First-principles data

Task: estimate the r2SCAN molecular dynamics result for one impact of a neutral 75 eV Ar atom on rearranged form of bare β-Si3N4(0001) (incident along the normal, aimed at a point 0.1 Å from the highest Si atom, on a line that passes 0.10 Å from Si 0.6 Å below the top and 1.66 Å from N at the top, slab at 0 K) (remark: the slab is thin for this impact; one trajectory, not a mean).
Answer: Ar projectile depth at deepest penetration (from the topmost host atom, positive downward) -0.18 Å

Q: What does r2SCAN molecular dynamics give for one impact of a neutral 25 eV Ar atom on initially bare Si(100), with buckled dimers (p(2×2)), after adding 8.5 F per nm² (incident along the normal, aimed at a point 0.1 Å from the highest Si atom, on a line that passes 0.78 Å from F 1.4 Å above the top and 0.10 Å from Si at the top, slab at 0 K) (remark: one trajectory, not a mean)?
A: The Ar projectile depth at deepest penetration (from the topmost host atom, positive downward) is -1.28 Å, the smallest projectile–F internuclear distance during the collision is 1.63 Å, the smallest projectile–Si internuclear distance during the collision is 1.98 Å, the energy of the most energetic Si recoil in the target is 3.72 eV and the energy of the most energetic F recoil in the target is 13.19 eV.

Q: What does r2SCAN molecular dynamics give for one impact of a neutral 35 eV Ar atom on dimerized Si0.5Ge0.5(100) (2×1) with one Cl adsorbed on every dimer atom (incident along the normal, aimed at a point 0.1 Å from the middle of the widest gap between the top atoms, on a line that passes 1.85 Å from Ge 1.2 Å below the top and 0.23 Å from Ge 2.5 Å below the top, slab at 0 K) (remark: the slab is thin for this impact; one trajectory, not a mean)?
A: The Ar projectile depth at deepest penetration (from the topmost host atom, positive downward) is 1.29 Å.

Q: What does r2SCAN molecular dynamics give for one impact of a neutral 25 eV Ar atom on OH-terminated α-Al2O3(0001) with 15.3 bridging OH per nm² (incident along the normal, on a line that passes 1.44 Å from H 0.8 Å above the top and 0.95 Å from O at the top, slab at 0 K) (remark: one trajectory, not a mean)?
A: The Ar projectile depth at deepest penetration (from the topmost host atom, positive downward) is 0.80 Å, the smallest projectile–Al internuclear distance during the collision is 2.36 Å, the smallest projectile–H internuclear distance during the collision is 1.53 Å and the smallest projectile–O internuclear distance during the collision is 1.76 Å.

Task: estimate the r2SCAN molecular dynamics result for one impact of a neutral 50 eV Ar atom on bare W(110) (incident at 75° from the normal, on a line that passes 1.79 Å from W at the top and 1.24 Å from W at the top, slab at 0 K) (remark: one trajectory, not a mean).
Answer: Ar projectile depth at deepest penetration (from the topmost host atom, positive downward) -1.90 Å, smallest projectile–W internuclear distance during the collision 2.04 Å and energy of the most energetic W recoil in the target 0.24 eV